Computed values

orthorhombic AlRu6Nb2Ti3 [No. 25], neutral antisite Al on the Nb sublattice (site 2 of 2), 24 atoms per supercell / vdW-DF2 / density of states within about 0.4 eV of the Fermi level: 0.328 states/eV per atom
Ba2TaRuO6 [Fm-3m], Sb substituting for Ta, 1 in 4 / r2SCAN meta-GGA (remark: doubtful) / substitution energy: 6.59 eV
trigonal OsCrTlO6 (11-20) [No. 149], d_slab = 5.1 Å / HISS / electron affinity: 4.25 eV
cubic PtMn3 (311) [No. 221], d_slab = 6.5 Å / HSEsol (remark: doubtful) / work function: 4.06 eV
tetragonal W2VB2 [No. 127] / HSE06 hybrid DFT / density of states within about 0.4 eV of the Fermi level: 0.326 states/eV per atom
tetragonal Pd2Rh5Ru [No. 139], neutral Pd monovacancy, 32-atom host supercell, chemical potentials taken from the elemental phases / HSE06 hybrid DFT (remark: doubtful: it includes the strain energy of another functional's geometry) / formation energy: 1.83 eV
cubic InRhZrMg [No. 216] / PET-MAD-S 1.6 (machine-learned potential) / bulk modulus: 116 GPa
SnS [P212121], (001) surface, 19.4 Å film / WC (remark: doubtful: the cells may differ in a second way, such as a distortion that only some of them made, so their differences needn't come from the stated change) / ionization potential: 4.33 eV [experiment: SnS (Pnma): ionisation energy = 4.71 eV (single crystal, 300 K, XPS)]
Hf4RuRh3 [I4/mmm] / DFT (PBEsol) / formation energy: -0.80 eV/atom
tetragonal Pt5Fe4V (110) [No. 123], d_slab = 7.6 Å / DFT (PBEsol) (remark: doubtful) / surface energy: 2.64 J/m2
tetragonal Al2NbTi [No. 119], Ga on the Al site (site 1 of 2), substitution level 1/18 / HSE06 hybrid DFT / density of states within about 0.4 eV of the Fermi level: 0.479 states/eV per atom
orthorhombic SnCuZr [No. 62] / OFR2 / density of states within about 0.4 eV of the Fermi level: 0.457 states/eV per atom
rhombohedral FeLa2LiO6 [No. 148] / PBEsol+DMFT (remark: not the ground state) / largest lasting moment of a d shell in the paramagnet: 2.835 μB / largest instantaneous moment of a d shell: 3.102 μB
triclinic Al3Ga5P5As3 [No. 1], neutral Ga monovacancy (site 3 of 5), 32 atoms per supercell / r2SCAN meta-GGA (remark: doubtful: the moment doesn't fit the electron count, so bands are partly filled on this k-mesh) / net spin moment of the cell: 0.558 μB / largest spin moment on one atom: 0.099 μB
tetragonal SnGe9Si2 [No. 115], neutral antisite Ge on the Sn sublattice, 48-atom host supercell, chemical potentials taken from the elemental phases / r2SCAN meta-GGA / formation energy: -0.26 eV
orthorhombic ordered Sc7Hf0.5Ti0.5 [No. 38], neutral native Ti interstitial, 32-atom host supercell, chemical potentials taken from the elemental phases / r2SCAN meta-GGA / formation energy: 0.95 eV
HfPdSi [Pnma], In substituting for Si, 1 in 8 / PET-OMAD-S (machine-learned potential) / substitution energy: 2.10 eV
monoclinic Zn2CdSe2Te [No. 8], neutral Se monovacancy (next to 1 Cd and 3 Zn), 36-atom host supercell, chemical potentials taken from the elemental phases / DFT (PBEsol) / formation energy: 3.09 eV
trigonal CuNi3Ca2Si2 (11-20) [No. 156], d_slab = 6.0 Å / HSE12s / theoretical band gap: 0.00 eV
LiGeSe2 [P-1], Bi substituting for Ge (site 3 of 3), 1 in 6 / HSE06 hybrid DFT / theoretical gap between filled and empty levels: 0.000 eV
HfTiMo2N2 [Pm], neutral Mo-on-Hf antisite, 24-atom cell, from the pure elements / PET-MAD-S 1.6 (machine-learned potential) / formation energy: 1.61 eV
orthorhombic Y3SbO7 [No. 63], Ge on the Sb site, substitution level 1/4 / DFT (PBEsol) / substitution energy: 1.10 eV
triclinic Rb2I2Cl11F [No. 1], middle impurity pair / HSE06 hybrid DFT (remark: doubtful: it includes the strain energy of another functional's geometry) / interaction energy of the pair (negative for attraction): -0.022 eV
Cr2Pd5Pt [I4/mmm] / DFT (PBEsol) (remark: not the ground state) / magnetic moment: 0.64 μB/atom